intermetallic Ba2LaRh(1 0 0) [P4/nmm], 12.3 Å thick film by r2SCAN+rVV10 → E_surf 0.68 J m⁻²
MgGa2GeN4(1 0 0) [I-42m], 11.4 Å thick film by vdW-DF-cx (remark: doubtful: it includes the strain energy of another functional's geometry) → E_surf 3.28 J m⁻²
In2BPAs2(0 1 0) [Imm2], 7.8 Å thick film by DFT (PBEsol) → E_surf 0.53 J m⁻²
MgV4S8 (magnesium vanadium sulfide) [F-43m], (0 0 1) surface, 9.7 Å thick film by HISS (remark: doubtful: it includes the strain energy of another functional's geometry) → E_surf 0.10 J m⁻²
BaPdIn [P-62m], (10-10) surface, 13.4 Å film by r2SCAN meta-GGA (remark: doubtful: the cells may differ in a second way, such as a distortion that only some of them made, so their differences needn't come from the stated change) → E_surf 0.60 J m⁻²
BaTeSe2(0 0 1) [C2/c], 10.8 Å thick film by PET-OMat-S (machine-learned potential) → E_surf 0.16 J m⁻²
PbSnSSe [R-3m], (10-10) surface, 6.0 Å film by r2SCAN meta-GGA → E_surf 0.30 J m⁻²
Cs2TlAs (cesium thallium arsenide) [P21/m], (0 1 0) surface, 7.5 Å thick film by HSE06 hybrid DFT → E_surf 0.17 J m⁻²
NiF3 [R-3], (11-20) surface, 7.2 Å film by DFT (PBEsol) → E_surf 0.73 J m⁻²
Cd2SnSiP4(1 0 0) [I-4], 14.4 Å thick film by DFT (PBEsol) → E_surf 0.83 J m⁻²
Ga5P3Sb2(1 0 0) [Imm2], 8.1 Å thick film by r2SCAN meta-GGA → E_surf 0.65 J m⁻²
MgIr2O6 (magnesium iridium oxide) [P42/mnm], (0 0 1) surface, 9.3 Å thick film by MACE-MPA-0 (machine-learned potential) → E_surf 1.62 J m⁻²
intermetallic Ti4TaRu5(1 1 0) [P4/mmm], 8.7 Å thick film by r2SCAN+SOC → E_surf 2.66 J m⁻²
SrAg2SbAs(1 0 0) [P4/nmm], 11.5 Å thick film by r2SCAN+SOC (remark: doubtful: it includes the strain energy of another functional's geometry) → E_surf 0.63 J m⁻²
intermetallic TaRu5(10-10) [P-62m], 12.3 Å thick film by MACE-MPA-0 (machine-learned potential) → E_surf 2.83 J m⁻²
NbPdSi [Pnma], (010) surface, 7.5 Å film by DFT (PBEsol) → E_surf 2.60 J m⁻²